K2MoO4(CO2) in C2
functional: r2SCAN meta-GGA
crystal density: 2.51 g cm⁻³
cohesive energy of the solid: 5.17 eV/atom

strontium nitride iodide in R-3m, #166
functional: r2SCAN+rVV10
crystal density: 4.94 g cm⁻³
ΔE vs. competing phases: -82 meV per atom
cohesive energy of the solid: 3.88 eV/atom

Ir3Li in Imm2, #44
functional: r2SCAN meta-GGA
crystal density: 17.82 g cm⁻³
ΔE vs. competing phases: -43 meV per atom
cohesive energy of the solid: 5.94 eV/atom
Fermi-level density of states: 0.66 per eV per atom

Ti4MgC2S in P-6m2, #187
functional: r2SCAN meta-GGA
crystal density: 4.02 g cm⁻³
ΔE vs. competing phases: 25 meV per atom
cohesive energy of the solid: 5.81 eV/atom
Fermi-level density of states: 0.36 per eV per atom

AlGaSe3 in Cc, #9
functional: r2SCAN+rVV10
crystal density: 4.47 g cm⁻³
ΔE vs. competing phases: 5 meV per atom
cohesive energy of the solid: 3.81 eV/atom

SnRb2Cl4 in C2/m, #12
functional: r2SCAN+rVV10
crystal density: 3.34 g cm⁻³
ΔE vs. competing phases: 43 meV per atom
cohesive energy of the solid: 3.31 eV/atom

Ga3PdIr2Ti3 in P-62m, #189
functional: r2SCAN meta-GGA
crystal density: 10.30 g cm⁻³
cohesive energy of the solid: 5.37 eV/atom
Fermi-level density of states: 0.23 per eV per atom

FeYSi in P4/nmm, #129
functional: DFT (PBE)
crystal density: 5.40 g cm⁻³
ΔE vs. competing phases: -35 meV per atom
cohesive energy of the solid: 5.20 eV/atom
Fermi-level density of states: 0.92 per eV per atom

TlAs in P21/m, #11
functional: r2SCAN meta-GGA
crystal density: 8.04 g cm⁻³
cohesive energy of the solid: 2.49 eV/atom
Fermi-level density of states: 0.278 per eV per atom

MoTi4Sb in Cmmm, #65
functional: r2SCAN meta-GGA
crystal density: 6.62 g cm⁻³
cohesive energy of the solid: 4.71 eV/atom
Fermi-level density of states: 0.875 per eV per atom

InCu2Y2 in P4/mbm, #127
functional: r2SCAN meta-GGA
crystal density: 6.61 g cm⁻³
ΔE vs. competing phases: -26 meV per atom
Fermi-level density of states: 0.77 per eV per atom

Ge2HI in P3m1, #156
functional: r2SCAN+rVV10
crystal density: 4.54 g cm⁻³
ΔE vs. competing phases: 107 meV per atom
cohesive energy of the solid: 2.99 eV/atom

Pd2MgPr in Fm-3m, #225
functional: r2SCAN meta-GGA
crystal density: 7.62 g cm⁻³
ΔE vs. competing phases: 110 meV per atom
Fermi-level density of states: 0.54 per eV per atom

IBrCl2 in P-1, #2
functional: rev-vdW-DF2
crystal density: 3.63 g cm⁻³
ΔE vs. competing phases: 3 meV per atom

aluminium trifluoride in I4132, #214
functional: r2SCAN+rVV10
crystal density: 2.28 g cm⁻³
ΔE vs. competing phases: 160 meV per atom
cohesive energy of the solid: 5.35 eV/atom
lab value: AlF3 (R-3c): density = 3.07 g/cm³ (288 to 298 K), cohesive energy = 5.35 eV per atom (heats of formation)

SrMg2WN4 in I-42m
functional: r2SCAN meta-GGA
crystal density: 5.61 g cm⁻³
ΔE vs. competing phases: 50 meV per atom
cohesive energy of the solid: 5.10 eV/atom

AlLi2F5 in Immm, #71
functional: DFT (PBEsol)
crystal density: 2.54 g cm⁻³

bismuth disulfide in C2/m, #12
functional: r2SCAN+rVV10
crystal density: 6.29 g cm⁻³
ΔE vs. competing phases: 11 meV per atom
cohesive energy of the solid: 3.27 eV/atom

Ba(N3)Br in P21/m
functional: r2SCAN meta-GGA
crystal density: 4.14 g cm⁻³
ΔE vs. competing phases: 27 meV per atom
cohesive energy of the solid: 4.49 eV/atom

ditin trioxide in Pmn21, #31
functional: DFT-LDA
crystal density: 6.49 g cm⁻³

TaLiOF4 in Cc, #9
functional: r2SCAN meta-GGA
crystal density: 5.01 g cm⁻³
ΔE vs. competing phases: 21 meV per atom
cohesive energy of the solid: 5.65 eV/atom

BaSbO2Cl in Cmcm
functional: r2SCAN+rVV10
crystal density: 5.27 g cm⁻³
ΔE vs. competing phases: -58 meV per atom
cohesive energy of the solid: 4.80 eV/atom

CuCsI4 in Cm, #8
functional: r2SCAN+rVV10
crystal density: 4.62 g cm⁻³
ΔE vs. competing phases: 144 meV per atom
cohesive energy of the solid: 2.36 eV/atom
Fermi-level density of states: 0.20 per eV per atom

IrAgO2 in R-3m, #166
functional: r2SCAN+rVV10
crystal density: 10.49 g cm⁻³
ΔE vs. competing phases: 236 meV per atom
cohesive energy of the solid: 4.62 eV/atom

SnCoF6 in R-3, #148
functional: r2SCAN+U
crystal density: 4.52 g cm⁻³
ΔE vs. competing phases: -73 meV per atom

HgLi2O2 in I4/mmm, #139
functional: r2SCAN+rVV10
crystal density: 7.22 g cm⁻³
ΔE vs. competing phases: 100 meV per atom
cohesive energy of the solid: 3.32 eV/atom

Sn2AuNi in P63/mmc, #194
functional: r2SCAN meta-GGA
crystal density: 10.31 g cm⁻³
ΔE vs. competing phases: 26 meV per atom
cohesive energy of the solid: 3.82 eV/atom
Fermi-level density of states: 0.36 per eV per atom

Rb3CuTiO4 in C2/m
functional: r2SCAN meta-GGA
crystal density: 3.45 g cm⁻³
ΔE vs. competing phases: 42 meV per atom
cohesive energy of the solid: 4.52 eV/atom

Nb2MgO4 in C2/m, #12
functional: r2SCAN meta-GGA
crystal density: 5.74 g cm⁻³
ΔE vs. competing phases: 149 meV per atom
cohesive energy of the solid: 6.31 eV/atom

ThMn2Tl2Se5 in C2/m, #12
functional: r2SCAN meta-GGA
crystal density: 6.51 g cm⁻³
cohesive energy of the solid: 4.04 eV/atom

Bi2Pd2Cs in I4/mmm, #139
functional: r2SCAN+rVV10
crystal density: 8.41 g cm⁻³
cohesive energy of the solid: 3.28 eV/atom
Fermi-level density of states: 0.569 per eV per atom

Pt3B in Cm, #8
functional: r2SCAN meta-GGA
crystal density: 18.21 g cm⁻³
cohesive energy of the solid: 6.03 eV/atom
Fermi-level density of states: 0.345 per eV per atom